Calculated properties

Q: What does optB88-vdW give for Rb2WBr6 (space group Fm-3m)?
A: The average DOS within approximately ±0.2 eV of the Fermi level is 1.218 states/eV per atom.

Task: estimate the HSE06 hybrid DFT result for O₆PtSrTe (space group P312).
Answer: electron effective mass m* 2.46 m_e

Q: What does r2SCAN meta-GGA give for the (101̄0) facet of CuMg₅ (space group P6̄2m) (9.2 Å film)?
A: The average DOS within approximately ±0.2 eV of the Fermi level is 0.377 states/eV per atom.

Q: What does HSE06 hybrid DFT give for the (100) facet of Ag₂GeMgTe₄ (space group I4̄2m) (15.8 Å film)?
A: The mean nearest-neighbour (NN) spacing is 2.647 angstrom, the z_max − z_min of the slab's atomic positions is 16.03 angstrom and the shortest nearest-neighbor distance is 2.531 angstrom.

Task: estimate the PET-OMat-S (machine-learned potential) result for ordered Al₀.₅Ga₀.₅P₀.₂₅As₀.₅Sb₀.₂₅ (space group P1).
Answer: cell volume per atom 24.4 Å^3/atom

Q: What does r2SCAN meta-GGA give for a neutral vacant gold site (VAu) in AuSi₂SrZn (space group I4̄m2) (25-atom cell, from the pure elements)?
A: The ΔE_f is 1.46 eV.

Task: estimate the HSE06 hybrid DFT result for Au₂Ni₂Y₃ (space group P1̄).
Answer: cell volume per atom 21.1 Å^3/atom

Q: What does MACE-MPA-0 (machine-learned potential) give for ordered InP₀.₂As₀.₈ (space group I4/mmm)?
A: The formation energy is -0.03 eV atom⁻¹.

Task: estimate the SevenNet-l3i5 (machine-learned potential) result for CaNi₄Sb₂ (space group I4/mcm).
Answer: stiffness matrix element C44 32.09 GPa, Poisson's ratio (Voigt–Reuss–Hill average) 0.372, longitudinal wave speed c_L in a polycrystal 4.435 km/s, transverse acoustic velocity v_T in polycrystalline form 2.004 km/s and elastic Debye temperature θ_D 264.1 K

Task: estimate the HSE06 hybrid DFT result for the (010) facet of Au₃Pd₂Sn₂ (space group C2/m) (8.7 Å film).
Answer: work function 4.57 eV

Task: estimate the MGGAC result for a neutral Ag-on-Rh antisite in YRhAuAg (space group Pmmm) (32-atom cell).
Answer: average DOS within approximately ±0.4 eV of the Fermi level 0.437 states/eV per atom

Q: What does rVV10 give for selenium-site bromine (BrSe) (site 5 of 5) in Pt₃Se₅Te₃Zr (space group P3m1) (1 in 15)?
A: The energy of substitution is -0.38 eV.

Task: estimate the DFT (PBEsol) result for the (110) facet of Au₃Ge₂Sn₂ (space group C2/m) (11.3 Å film).
Answer: work function 4.34 eV

Q: What does HSE06 hybrid DFT give for a neutral Na interstitial in Na2TlAs (space group P21/m) (32-atom cell, from the pure elements) (remark: doubtful: it includes the strain energy of another functional's geometry)?
A: The ΔE_f is 0.66 eV.

Q: What does DFT (PBEsol) give for ordered RhPSe₀.₂₅S₀.₇₅ (space group R3)?
A: The reciprocal of the direction-averaged inverse hole effective mass is 0.413 m_e, the median optical excitation energy is 3.284 eV and the ΔH_mix relative to RhPSe (P213) and RhPS (P213) is 10.90 meV per atom.

Q: What does HSE06 hybrid DFT give for the (10-10) surface of CsCaI3 (space group R-3c) (7.5 Å film)?
A: The ionization potential is 6.50 eV.

Task: estimate the DFT (PBEsol) result for the (010) facet of CuLa₂NiPd (space group P2₁/m) (8.3 Å film).
Answer: work function 3.11 eV

Task: estimate the DFT (PBEsol) result for ordered HgTe₀.₅S₀.₅ (space group P1).
Answer: cell volume per atom 26.8 Å^3/atom

Q: What does r2SCAN meta-GGA give for a sheet of Sn5S6Se4?
A: The electron affinity χ is 5.19 eV.

Task: estimate the r2SCAN meta-GGA result for neutral interstitial indium (Inᵢ) in In₅PdY₃ (space group P31m) (27-atom cell).
Answer: maximum host-atom displacement 2.372 angstrom

Task: estimate the PET-OMat-S (machine-learned potential) result for Li substituting for Ag in Pd5Au2Ag (space group Pbam) (1 in 4).
Answer: energy of substitution -1.08 eV

Q: What does HSEsol give for the (110) facet of CaCoH₆Na (space group F4̄3m) (7.3 Å film)?
A: The computed minimum direct energy gap is 4.251 eV.

Q: What does PBEsol+SOC give for the (100) facet of Fe₃Ir (space group Pmmn) (4.0 Å film)?
A: The average DOS within approximately ±0.2 eV of the Fermi level is 1.697 states/eV per atom, the maximum spin magnetic moment on a single atom is 2.473 μ_B and the maximum absolute m_orb over all atomic sites is 0.129 μ_B.

Task: estimate the HSE06 hybrid DFT result for a neutral vacant tantalum site (VTa) (site 2 of 3) in CN₂Ta₆ (space group P3̄m1) (36-atom cell).
Answer: average DOS within approximately ±0.4 eV of the Fermi level 0.325 states/eV per atom